formula, symmetry, functional, result
KTiVF₆, #15, r²SCAN+U, Neel temperature 4.7 K; mean field temperature 14 K; Curie Weiss temperature -0.41 K; magnon bandwidth 7.3 meV; fastest magnon speed 0.83 km/s; slowest magnon speed 0.09 km/s
RbNTeO₃F₄, #2, DFT-r2SCAN, energy above hull 0.0 meV/atom; cohesive energy 3.65 eV/atom; density 3.72 g/cm³; formation energy with spin-orbit coupling -1.663 eV/atom
Sr2SiTe2S2, P21/m, r²SCAN+rVV10, mean Bader charge (Sr) 1.54 e; mean Bader charge (Si) 1.87 e; mean Bader charge (Te) -1.01 e; mean Bader charge (S) -1.46 e
Ni₅ZnB₂, #71, DFT-r2SCAN, permittivity at 633 nm (ε1) -6.2; permittivity at 633 nm (ε2) 18
Ra₂FeNpO₆, #139, r²SCAN+U, mean electron effective mass 6.70 m_e
V6CoRh, Pm-3, DFT-r2SCAN, "electrons per atom (filled shells, V 3d) 4.0; band centre from the Fermi level (filled shells, V 3d) -1.87 eV; electrons per atom (filled shells, Co 3d) 7.8; band centre from the Fermi level (filled shells, Co 3d) -2.33 eV; electrons per atom (filled shells, Rh 4d) 8.2; band centre from the Fermi level (filled shells, Rh 4d) -3.91 eV"
ordered Zr₀.₅Ti₁.₅Rh, #99, DFT-r2SCAN, nearest neighbours (Ti–Rh) 2.65 Å; nearest neighbours (Zr–Rh) 2.86 Å
Gd(SeO₄)Cl, #12, DFT-r2SCAN, effective density of valence states at 300 K 3.2e+20 per cm³; distance to the next valence band of its spin 0.29 eV; distance to the valence top of the other spin 0.05 eV
Y3ZnAl, Cmcm, DFT-r2SCAN, plasma frequency 1.74 eV; rms Fermi velocity 2.15 ×10⁵ m/s; resistivity times mean free path 39.5 ×10⁻¹⁶ Ω m²; lowest plasma frequency 1.51 eV; highest plasma frequency 2.02 eV; resistivity times mean free path along best axis 32.8 ×10⁻¹⁶ Ω m²
Rb₂TlPbF₆, #5, DFT-r2SCAN, nearest neighbours (Tl–F) 2.39 Å; nearest neighbours (Pb–F) 2.40 Å; nearest neighbours (Rb–F) 2.81 Å
C₁₀H₉CuN₃O₆PV, #2, r²SCAN+rVV10, elastic constant (C24) 2.7 GPa; elastic constant (C25) 1.5 GPa; elastic constant (C26) 6.5 GPa; elastic constant (C34) -1.9 GPa; elastic constant (C35) 6.7 GPa; elastic constant (C36) 2.1 GPa
Cd5V3O(PO4)6, C2/c, DFT-HSE06, calculated least direct gap 3.25 eV
Pu₂NCl₃, #72, DFT-r2SCAN, formation energy -2.21 eV/atom
Mn₃Fe₃Ge₂, #187, DFT-r2SCAN, net magnetic moment 1.33 μB/atom
Ti₁₂PtAl₃, #123, DFT-r2SCAN, nearest neighbours (Ti–Al) 2.83 Å; nearest neighbours (Ti–Pt) 2.83 Å; nearest neighbours (Ti–Ti) 2.83 Å
Sr6IrZn, C2/m, r²SCAN+rVV10, reflectance (450 nm) 52 %; reflectance (550 nm) 56 %; reflectance (633 nm) 60 %; reflectance (650 nm) 61 %
NbCoB4, P6/mmm, DFT-r2SCAN, resistivity times mean free path along worst axis 24.8 ×10⁻¹⁶ Ω m²
C14H8N2O2, P21/c, r²SCAN+rVV10, hole mass (at 5° from a) 3.6 m_e; hole mass (at 5° from the normal to the ab plane) 21 m_e; hole mass (along b) 30 m_e
RbAu₄In₂, #140, DFT-r2SCAN, elastic constant (C11) 78.9 GPa; elastic constant (C12) 36.0 GPa; elastic constant (C13) 60.2 GPa; elastic constant (C33) 175 GPa; elastic constant (C44) 13.5 GPa; elastic constant (C66) 20.5 GPa
RbO₂H₂F, #113, DFT-HSE06, calculated least direct gap 6.66 eV; calculated band gap with spin-orbit coupling 6.62 eV
Y₂PO, #59, DFT-r2SCAN, volume 20.0 Å³/atom
Ba5GeSb2, Pnma, DFT-HSE06, calculated least direct gap 0.91 eV; calculated band gap with spin-orbit coupling 0.87 eV; calculated least direct gap with spin-orbit coupling 0.91 eV
W2TeSeS2, P3m1, r²SCAN+rVV10, mean Bader basin volume (W) 14.1 Å³; mean Bader basin volume (Te) 26.7 Å³; mean Bader basin volume (Se) 23.7 Å³; mean Bader basin volume (S) 22.0 Å³
Ti₂CoIr, #225, DFT-r2SCAN, bulk modulus 202 GPa
MgAu₅Ga, #123, DFT-r2SCAN, mean Bader basin volume (Mg) 5.7 Å³; mean Bader basin volume (Au) 21.8 Å³; mean Bader basin volume (Ga) 11.7 Å³
Li2CuInF8, Cmmm, DFT-r2SCAN, volume 11.2 Å³/atom
Rb₂ScGaBr₆, #148, r²SCAN+rVV10, calculated band gap 2.59 eV
ordered Zr₀.₅Ti₀.₅Cr₂, #216, DFT-r2SCAN, volume 15.0 Å³/atom
Li2AgVCl6, R3, r²SCAN + SOC, "orbital moments (spins along c, V) -0.022 μB; orbital moments (spins along a, V) -0.036 μB"
SrSc₂F₈, #12, DFT-r2SCAN, elastic constant (C46) -15.1 GPa
Ca₂FeSi₂, #12, DFT-r2SCAN, elastic constant (C44) 52.9 GPa; elastic constant (C55) 46.8 GPa; elastic constant (C66) 53.5 GPa; elastic constant (C15) -14.1 GPa; elastic constant (C25) 6.9 GPa; elastic constant (C35) -5.3 GPa
InGeTe₃, #162, r²SCAN+rVV10, gap slope with pressure -191 meV/GPa; calculated gap slope with log volume 4.37 eV; calculated least direct gap slope with log volume 2.66 eV; hydrostatic bulk modulus 22.9 GPa